Calculations on orthorhombic BaLa2CoO5 (space group #71) with HSE yield a theoretical least direct gap of 3.08 eV.

With HSE, we obtain for triclinic Cu4NiSi2S7 (space group #1) a theoretical least direct gap of 1.59 eV.

Calculations on rhombohedral SrAg6F8 (space group #148) with r²SCAN yield a theoretical least direct gap of 1.26 eV.

Calculations on monoclinic TiSnF6 (space group #13) with r2SCAN+rVV10 yield a theoretical least direct gap of 3.26 eV and a theoretical band gap with spin-orbit coupling of 3.25 eV.

With HSE, we obtain for CsKCoCl4 (space group P21/m) a theoretical least direct gap of 4.67 eV.

With HSE, we obtain for tetragonal Ag4TiSe4 (space group #121) a theoretical least direct gap of 2.35 eV and a theoretical band gap with spin-orbit coupling of 1.94 eV.

Calculations on monoclinic Na3BeO3 (space group #14) with HSE yield a theoretical least direct gap of 2.32 eV.

With HSE, we obtain for monoclinic Ba3U2PuO9 (space group #8) a theoretical least direct gap of 2.07 eV.

Calculations on Tm2Cu(SO4)2(TeO3)2 (space group P-1) with HSE (remark: 4f levels left out) yield a theoretical least direct gap of 4.36 eV and a theoretical band gap with spin-orbit coupling of 4.32 eV.

With HSE, we obtain for YAgOS (space group Pcca) a theoretical least direct gap of 3.25 eV and a theoretical band gap with spin-orbit coupling of 3.22 eV.

Calculations on orthorhombic BaCaZnAs2 (space group #36) with HSE yield a theoretical least direct gap of 1.22 eV and a theoretical band gap with spin-orbit coupling of 0.98 eV.

Calculations on orthorhombic TmSeF (space group #62) with r²SCAN (remark: 4f levels left out) yield a theoretical least direct gap of 3.73 eV.